First-principles data

*CHCHCHC + *O → *CCHCHC + *OH on Pt(111)
functional: harmonic transition-state theory on rev-vdW-DF2
remark: this method missed its lab check on barriers
base-10 logarithm of the per-site forward rate constant in s⁻¹ at 200 °C and unit coverages: -0.1
base-10 logarithm of the per-site forward rate constant in s⁻¹ at 300 °C and unit coverages: 2.2
base-10 logarithm of the per-site forward rate constant in s⁻¹ at 400 °C and unit coverages: 3.8
log10 k_b (s⁻¹ per site, unit coverages) at 300 °C: 0.9

H2O* dissociation to OH* + H* on Cl/Mo(321) with 7.2 Cl atoms/nm², lateral cell area: 1.11 nm²
functional: harmonic transition-state theory on optB88-vdW//rev-vdW-DF2
remark: the same calculation in rev-vdW-DF2 missed its lab check on clean surfaces' barriers
log10 of the rate constant of the forward reaction in s⁻¹ at 200 °C: 11.0
log10 of the rate constant of the forward reaction in s⁻¹ at 300 °C: 11.3
log10 of the rate constant of the forward reaction in s⁻¹ at 400 °C: 11.5
log10 k_b (s⁻¹ per site, unit coverages) at 300 °C: 0.0

Al(acac)(CH3)* → Al(CH3)* + acac* step on the aluminum-terminated Ni2Al3(10-11) surface, acac: acetylacetonate
functional: harmonic transition-state theory on optB88-vdW//rev-vdW-DF2
remark: the same calculation in rev-vdW-DF2 missed its lab check on barriers; the barrier may be too low, as DFT didn't follow the whole path; DFT didn't follow the whole path
log10 of the rate constant of the forward reaction in s⁻¹ at 200 °C: 2.7
log10 of the rate constant of the forward reaction in s⁻¹ at 300 °C: 4.6
log10 of the rate constant of the forward reaction in s⁻¹ at 400 °C: 5.9
log10 k_b (s⁻¹ per site, unit coverages) at 300 °C: 6.3

the reaction hfac* + NH3* → Hhfac* + NH2* on Ir(100), Hhfac: hexafluoroacetylacetone (enol), hfac: hexafluoroacetylacetonate
functional: harmonic transition-state theory on RPBE//rev-vdW-DF2
remark: a lower minimum lies just before the saddle
base-10 logarithm of the per-site forward rate constant in s⁻¹ at 200 °C and unit coverages: 1.6
base-10 logarithm of the per-site forward rate constant in s⁻¹ at 300 °C and unit coverages: 3.4
base-10 logarithm of the per-site forward rate constant in s⁻¹ at 400 °C and unit coverages: 4.6